Simulation summary

With r2SCAN meta-GGA, we obtain for HfZrOsSn2 (I4mm) a formation energy of -0.28 eV per atom.

With r²SCAN+rVV10, we obtain for Pb₂TeO₅ (C2/c) a formation energy of -1.32 eV per atom.

Calculations on Hf4Cd4InB6 (P3m1) with r2SCAN meta-GGA yield a formation energy of -0.65 eV per atom.

With r²SCAN+rVV10, we obtain for Rh5AgIn6 (Pmmm) a formation energy of -0.42 eV per atom.

Calculations on Ga₄ZnPt₄Si₃ (R3m) with r2SCAN meta-GGA yield a formation energy of -0.56 eV per atom.

With r2SCAN meta-GGA, we obtain for Zr3Ru4Al12 (P63/mmc) a formation energy of -0.71 eV per atom.

Calculations on ZnCd₆Sb₂Te₄ (C2) with r²SCAN+rVV10 yield a formation energy of -0.32 eV per atom.

Calculations on AlAu (P4/nmm) with r2SCAN meta-GGA yield a formation energy of -0.38 eV per atom. Experiment gives AlAu (phase not stated) a formation enthalpy of -77.4 kJ/mol, or -0.401 eV/atom (assumed ordered).

Calculations on Zn₁₉AgGe₂₀N₄₀ (P1) with r2SCAN meta-GGA yield a formation energy of -0.29 eV per atom.

Calculations on CuNi₅Nb₂ (P4/mmm) with r2SCAN meta-GGA yield a formation energy of -0.20 eV per atom.

Calculations on GaMo₂B₂ (Pmmn) with r2SCAN meta-GGA yield a formation energy of -0.40 eV per atom.

With r2SCAN meta-GGA, we obtain for ZnPb₂SF₄ (Pm) a formation energy of -2.08 eV per atom.